Calculations on Sc5AsO4 (No. 71) with DFT-PBEsol yield a formation energy of -2.50 eV per atom.

With MACE-MPA-0 (machine-learned potential), we obtain for CrPt6Pb (P4/mmm) a formation energy of -0.15 eV per atom.